Calculated properties

1. WNbS4, atomically thin sheet, +3.6% in-plane biaxial strain: PET-MAD-S 1.6 (machine-learned potential) ΔE vs. the undeformed cell 34.29 meV per atom, average in-plane stress (tensile positive) 4.689 N/m
2. β-Ge3N4, uniaxially strained by -0.8% along [0001]: PBE ΔE vs. the undeformed cell 0.897 meV per atom, uniaxial tensile stress (negative in compression) -2.879 GPa
3. Sn7Si5 in P3m1, uniaxially strained by -2.4% along [11-20]: SevenNet-l3i5 (machine-learned potential) ΔE vs. the undeformed cell 2.376 meV per atom, uniaxial tensile stress (negative in compression) -1.091 GPa
4. Ruddlesden-Popper Ba2ZrO4 in I4/mmm, +3% uniaxial strain along [110], other dimensions held: RPBE (remark: doubtful: it includes the strain energy of another functional's geometry) ΔE vs. the undeformed cell -0.527 meV per atom
5. Mo2Nb2Se5S in Pm, +2.4% (001) biaxial strain: PBE ΔE vs. the undeformed cell 5.970 meV per atom, direction-averaged in-plane stress σip (positive for tension) 1.820 GPa
6. Zr2GeSiO8 in I-4, +1.6% uniaxial strain along [100]: PET-OMat-S (machine-learned potential) ΔE vs. the undeformed cell 2.246 meV per atom, uniaxial tensile stress (negative in compression) 4.383 GPa
7. IrLaSi3 in I4mm, -2% (001) biaxial strain: PET-OMat-S (machine-learned potential) ΔE vs. the undeformed cell 9.856 meV per atom, direction-averaged in-plane stress σip (positive for tension) -4.514 GPa
8. rock salt YN, uniaxially strained by -1.5% along [110]: MACE-MPA-0 (machine-learned potential) ΔE vs. the undeformed cell 3.145 meV per atom, uniaxial tensile stress (negative in compression) -4.568 GPa
9. Cd2Hg2SeTe3 in Cm, +2.25% shear strain between [100] and [010]: PBE ΔE vs. the undeformed cell 0.592 meV per atom, τ 0.244 GPa
10. W4Ta in C2/m, -1.2% (001) biaxial strain: EAM (force field) ΔE vs. the undeformed cell 7.549 meV per atom, direction-averaged in-plane stress σip (positive for tension) -6.282 GPa
11. Al2FeLa3O9 in P4/mmm, under uniaxial strain of +3% in the [001] direction, other dimensions fixed: CHGNet 0.3.0 (machine-learned potential) ΔE vs. the undeformed cell 8.130 meV per atom, uniaxial tensile stress (negative in compression) 7.316 GPa
12. ZrSiO4 in I41/amd, -0.75% biaxial strain in the (001) plane: rigid-ion Morse (force field) ΔE vs. the undeformed cell 2.189 meV per atom, direction-averaged in-plane stress σip (positive for tension) -4.341 GPa
13. SnGeSi2O8 in Pm, ε_biax = +2% in the (001) plane, all other strains zero: PBEsol (remark: doubtful) ΔE vs. the undeformed cell 12.27 meV per atom
14. Pt4CoFe3 in C2/m, uniaxially strained by -0.5% along [001]: EAM (force field) ΔE vs. the undeformed cell 0.137 meV per atom, uniaxial tensile stress (negative in compression) -0.733 GPa
15. Ge2SiN4 in Pm, +2.4% shear strain between [001] and [010]: MACE-MPA-0 (machine-learned potential) ΔE vs. the undeformed cell 1.454 meV per atom, τ 1.633 GPa
16. MgI2 in R-3m, -0.8% (0001) biaxial strain: PBE+D3(BJ) ΔE vs. the undeformed cell 0.902 meV per atom, direction-averaged in-plane stress σip (positive for tension) -0.495 GPa
17. MoSSe in P-6m2, -1% biaxial strain in the (0001) plane: LDA ΔE vs. the undeformed cell 3.202 meV per atom, direction-averaged in-plane stress σip (positive for tension) -2.759 GPa
18. Ag2Au5 in R-3m, +0.75% (0001) biaxial strain: PET-OMAD-S (machine-learned potential) ΔE vs. the undeformed cell 0.938 meV per atom, direction-averaged in-plane stress σip (positive for tension) 1.161 GPa
19. SiO2 in C2, +0.75% biaxial strain in the (001) plane: PET-OMat-S+D3(BJ) (machine-learned potential) ΔE vs. the undeformed cell 0.684 meV per atom, direction-averaged in-plane stress σip (positive for tension) 0.823 GPa
20. Pt3CoGeSi3 in Pm, +2% (010) biaxial strain: SevenNet-0 (machine-learned potential) ΔE vs. the undeformed cell 3.261 meV per atom, direction-averaged in-plane stress σip (positive for tension) 1.683 GPa
21. NiFe5 in Cmmm, ε_biax = +1.5% in the (001) plane, all other strains zero: PET-OMat-S (machine-learned potential) ΔE vs. the undeformed cell 5.858 meV per atom, direction-averaged in-plane stress σip (positive for tension) 5.297 GPa
22. SiGe in R3m, -3% (11-20) biaxial strain: MACE-MPA-0 (machine-learned potential) ΔE vs. the undeformed cell 20.82 meV per atom, direction-averaged in-plane stress σip (positive for tension) -5.233 GPa
23. PtSe2, sheet, +1.5% biaxial strain in its plane: r2SCAN ΔE vs. the undeformed cell 5.066 meV per atom, average in-plane stress (tensile positive) 1.481 N/m
24. MoW in Pmm2, uniaxially strained by +2.4% along [010]: EAM (force field) ΔE vs. the undeformed cell 9.963 meV per atom, uniaxial tensile stress (negative in compression) 8.426 GPa